Calculated properties

When Nb2YK3O8 (P-3m1, trigonal) is calculated with AM05, the CBM effective mass is 0.99 m0.
When Zn2SeTe (I-42d, tetragonal) is calculated with LDA, the CBM effective mass is 0.08 m0.
When CdSnZn2Te4 (I-4) is calculated with r2SCAN+D3(BJ)-ATM, the CBM effective mass is 0.22 m0.
When ZnSrCs2Br6 (Fm-3m, cubic) is calculated with AM05+U, the CBM effective mass is 0.31 m0.
When InAgSiSe4 (I-4, tetragonal) is calculated with PBEsol, the CBM effective mass is 0.14 m0.
We ran r2SCAN on Ca4Ba3O7 (Immm, orthorhombic) and found that its CBM effective mass is 0.72 m0.
We ran PBEsol on GeSi5 (P3m1, trigonal) and found that its CBM effective mass is 0.26 m0.
We ran PBEsol on Ga2Au2Se3S (Cm, monoclinic) and found that its CBM effective mass is 0.55 m0.
When CsAlSe2 (Ama2) is calculated with EV93, the CBM effective mass is 0.36 m0.
We ran rMS-RPBEl on TaAsO5 (P4/n, tetragonal) and found that its CBM effective mass is 0.55 m0.
We ran mTASK on AlYSc3N5 (I4mm, tetragonal) and found that its CBM effective mass is 0.28 m0.
When HgCdCaF6 (Imm2, orthorhombic) is calculated with HSE06, the CBM effective mass is 0.51 m0.
We ran r2SCAN+D3(BJ) on AlGa5P4As2 (P3m1, trigonal) and found that its CBM effective mass is 0.25 m0.
When WGa2Ba3O9 (P-3m1, trigonal) is calculated with r2SCAN (remark: doubtful), the CBM effective mass is 1.62 m0.
When Ca2LiNaSbP (Pm, monoclinic) is calculated with r2SCAN, the CBM effective mass is 0.42 m0.
We ran HSE06 on BiYO4 (P2/c, monoclinic) and found that its CBM effective mass is 0.40 m0.